| Crystal | System | Method | Remark | Result |
|---|---|---|---|---|
| aqueous cleavage of the Si-H bond of Si(NH2)3-H (a cluster model of hydrogen-rich nitride or polysilazane) by water | pure water, 3 explicit water molecules added, via the associative pathway | ωB97M-V/C-PCM//B3LYP-D4 | this method missed its lab check; the change with temperature is unreliable; probably overstates the barrier, as another protonated group would leave first | log10 of the Eyring rate per bond in s⁻¹ (80 °C, in pure water) 0.1; log10 of the Eyring rate per bond in s⁻¹ (160 °C, in pure water) 1.3 |
| (001) CuCl2 | reaction Cu(NMe3)* + 2 Cl* → Cu vacancy + CuCl2(NMe3)(g) at a top Cu atom (originally bonded to 4 Cl), cell area 1.67 nm² | HSE06-D3(BJ)//r2SCAN+rVV10 | not checked against measurements; a lower magnetic state may exist; a state may be metastable; its electronic state is in doubt | desorption energy of the etch product 2.47 eV |
| gaseous AlH2I | name: dihydridoiodoaluminium | ωB97M-V without VV10//ωB97X-D3(BJ) | not checked against measurements | mean static electronic polarizability 9.50 Å³ |
| rocksalt MgO | substitutional Cu on the Mg site, charge state -1, free-carrier scattering neglected, defect concentration 1 × 10²⁰ cm⁻³ | r2SCAN + T-matrix and Boltzmann transport | this method missed its lab check on dopants that give free carriers; the defect's scattering is probably a little low | mean phonon-defect scattering rate from the force-constant change alone (2 THz) 0.28 ns⁻¹; mean phonon-defect scattering rate from the force-constant change alone (3 THz) 1.4 ns⁻¹; mean phonon-defect scattering rate from the force-constant change alone (4 THz) 7.3 ns⁻¹; mean phonon-defect scattering rate from the force-constant change alone (6 THz) 92 ns⁻¹; mean phonon-defect scattering rate from the force-constant change alone (8 THz) 72 ns⁻¹; mean phonon-defect scattering rate from the force-constant change alone (12 THz) 100 ns⁻¹ |
| interstitial oxygen in amorphous indium zinc oxide (In:Zn = 1:3) | at a site where it rests at charge 0 as a peroxide ion, with O bonded to Zn at 1.99 Å, In at 2.20 Å, In at 2.52 Å, and O bonded to Zn at 1.95 Å, In at 2.14 Å | HISS | a learned potential made the glass; not checked against measurements, and a related check on crystals missed; a single hole may be bound too weakly; one site in one model | effective correlation energy U -0.55 eV |
| SiCl4 adsorbed on the (0001) face of β-Si3N4 carrying 6.0 × 10¹⁴ cm⁻² OH and 6.0 × 10¹⁴ cm⁻² NH | molecular adsorption, coverage 0.67 nm⁻² | rev-vdW-DF2//r2SCAN+rVV10 | not checked against measurements; the surface is metastable, as it has a lower form | adsorption energy (negative if bound) -0.34 eV |
| InGaZnO4 in the amorphous phase | O atom (bonded to 2 In and 1 Ga at 1.81 to 2.32 Å), defect-free, melt-quenched sample 5 | DFT-r2SCAN | such values missed their lab check; a learned potential made the glass | quadrupole coupling C_Q of ¹⁷O -4.78 MHz; field-gradient asymmetry η 0.84 |
| the gas-phase reaction HfCl3(NEt2) → HfCl3 + NEt2 | - | PBE0-D3(BJ) | - | Hf-N distance to the leaving ligand in the reactant 1.965 Å; total Wiberg-Mayer bond order to the leaving ligand 1.12; relaxed force constant of the bond that breaks 387 N/m; Bader charge on the leaving ligand in the reactant -0.46 e; electronic dissociation energy to unrelaxed fragments 440 kJ/mol |
| gaseous ReOCl3⁻ | doublet, anion of: trichlorooxorhenium | ωB97X-D3(BJ) | - | Re-O distance 1.676 Å; shortest Re-Cl distance (center to ligand) 2.320 Å; longest Re-Cl distance (center to ligand) 2.345 Å; smallest Cl-Re-Cl angle 92 degrees; largest Cl-Re-Cl angle 121 degrees; smallest Cl-Re-O angle 115 degrees |
| perovskite SrTiO3 | (111) film clamped to the lattice of SrIrO3, space group Cc, pseudocubic axes a ≤ b ≤ c, single domain at 0 K and fixed strain | DFT (LDA) | the same calculation in r2SCAN+rVV10 missed its lab check; a very soft mode makes the permittivity uncertain normal to the film; functionals disagree over twofold along one direction; functionals disagree on how polar it is; the cell is polar, so this may be a frozen ferroelectric's response; omits the quantum motion that keeps real SrTiO3 non-polar | lowest principal static permittivity 350; middle principal static permittivity 760; highest principal static permittivity 1390 |
| a-TiO2 slab with 4.1 surface OH per nm² | tetrakis(dimethylamido)titanium adsorbed on a full inhibitor layer of aniline (bound by aniline + OH* → C6H6N* + H2O; 2.7 per nm²), less one molecule per cell,, in-plane cell area 1.46 nm², pressure of the gas 10 Pa | transition-state theory on rev-vdW-DF2//r2SCAN+rVV10 | not checked against measurements; one patch of a glass that a learned potential made; with estimated vibrations | log10 of the equilibrium fractional coverage by the intact molecule, ignoring reactions (250 °C) -5.6 |
| the aqueous equilibrium [Ga(H2O)6]³⁺ + C5HF6O2⁻ ⇌ [Ga(C5HF6O2)(H2O)4]²⁺ + 2 H2O | ligand, in any protonation state: hexafluoroacetylacetonate | r2SCAN-D4/SMD//B3LYP-D4 with 12 explicit outer waters | the same calculation in ωB97M-V/SMD missed its lab check; the method's mean absolute error on like measurements is 1.9 log units | log10 of the binding constant at 25 °C 1.5 |
| dissociation of adsorbed Al(CH2CHCH2)I into adsorbed Al(CH2CHCH2) and I on the Al/Co-terminated CoAl(110) surface | - | RPBE//rev-vdW-DF2 | - | activation barrier from the adsorbed reactant 0.11 eV |
| isolated neutral Mn–Ge atom pair | lowest-energy state found, classical scattering from the repulsive branch, Mn incident on Ge at rest, as a function of laboratory energy | scalar-relativistic r2SCAN | not checked against measurements | nuclear stopping cross section (at 176 eV) 314 eV Å²; nuclear stopping cross section (at 527 eV) 579 eV Å²; nuclear stopping cross section (at 1756 eV) 990 eV Å²; nuclear stopping cross section (at 5269 eV) 1520 eV Å² |
| amorphous gallium zinc oxide with an atomic Ga:Zn ratio of 2:1 | O vacancy (charge +1; the missing O was bonded to 2 Ga and 1 Zn; nearest metals Zn at 1.6 Å, Ga at 1.7 Å, Ga at 2.7 Å, Ga at 3.2 Å and Ga at 3.5 Å) | DFT-r2SCAN | not checked against measurements; a learned potential made the glass; this form is never the stable one in HSE06 | standard deviation of the whole ESR pattern from In, Ga and H hyperfine splittings 92.8 mT; standard deviation of the whole ESR pattern from In, Ga and H hyperfine splittings (without the nucleus that adds most) 1.4 mT; participation ratio of the spin (as a share of a cell of about 170 atoms) 0.033 |
| isolated neutral F–Ti atom pair | pair energy minus the sum of the isolated-atom energies, lowest state found | scalar-relativistic CCSD(T) | not checked against measurements | interaction energy (0.125 Å apart) 9890.9 eV; interaction energy (0.15 Å apart) 7226.1 eV; interaction energy (0.2 Å apart) 4167.6 eV; interaction energy (0.25 Å apart) 2593.6 eV; interaction energy (0.3 Å apart) 1723.3 eV; interaction energy (0.35 Å apart) 1210.8 eV |
| CH3CH(CH3)NH* on Si-terminated CoSi2(111) | - | rev-vdW-DF2 | - | shortest bond from adsorbate N to surface Si 1.80 Å; shortest bond from adsorbate N to surface Co 2.08 Å; longest C-C bond length within the adsorbate 1.53 Å; C-N bond length within the adsorbate 1.49 Å |
| gas-phase reaction TeClBr → TeCl + Br | - | r2SCAN-D4//PBE0-D3(BJ) | spin-orbit coupling is treated only roughly | bond dissociation enthalpy at 298 K 207.4 kJ/mol |
| oxygen vacancy in amorphous indium–zinc oxide (In:Zn atomic ratio 1:1) | N = 162 atoms, sample 5 | HISS | a learned potential made the glass; not checked against measurements; the highest saddle's energy is only estimated; corrected for the glass's own relaxation | long-range migration barrier from the deepest site (charge +2) 1.31 eV |
| hydroxylated monoclinic ZrO2 (-111) surface with a bridging OH density of 4.5 nm⁻² | HfCl4 adsorbed on a full inhibitor layer of butylphosphonic acid (bound by BuPO3H2 + OH* → PC4H10O3* + H2O; 4.5 per nm²), supercell area of 1.33 nm² | ωB97M-V//r2SCAN+rVV10 | not checked against measurements; includes a rearrangement of the surface; the reference layer relaxed to a lower form | molecular adsorption energy (negative if bound) -1.59 eV |
| the gas-phase dissociative electron attachment e⁻ + IrF2 → IrF⁻ + F | - | ωB97M-V//ωB97X-D3(BJ) | not checked against measurements | thermochemical threshold energy at 0 K 3.31 eV |
| the gas-phase protolysis Ir(acac)(CO)2 + CH3OH → Ir(CH3O)(CO)2 + Hacac | Hacac: acetylacetone (enol), acac: acetylacetonate | transition-state theory with Eckart tunneling on r2SCAN-D4//ωB97X-D3(BJ) | the same calculation in ωB97M-V missed its lab check on rates; in ωB97M-V at 300 °C it's limited by the products' separation, so only an upper bound | log10 of the rate constant in cm³ molecule⁻¹ s⁻¹ (100 °C, high-pressure limit) -26.0; log10 of the rate constant in cm³ molecule⁻¹ s⁻¹ (200 °C, high-pressure limit) -22.0; log10 of the rate constant in cm³ molecule⁻¹ s⁻¹ (300 °C, high-pressure limit) -19.7; log10 of the rate constant in cm³ molecule⁻¹ s⁻¹ (400 °C, high-pressure limit) -18.6 |
| diamond cubic Si | Ru interstitial defect, charge -1, spin 1/2, about D2d symmetry, nucleus: Si with 4 Si at 2.31 to 2.38 Å and 1 Ru at 2.44 Å, 2.44 Å from the atom with the most spin, mean of 4 alike | PBEsol on HSE06 geometries | - | net spin on the atom (in its Voronoi cell) 0.062 electrons |
| gaseous BH3(OMe2) | name: (dimethyl ether)trihydridoboron | r2SCAN-D4//ωB97X-D3(BJ) | not checked against measurements; the ion is at best metastable | anion vertical detachment energy (the anion is in loosely held pieces) 0.52 eV |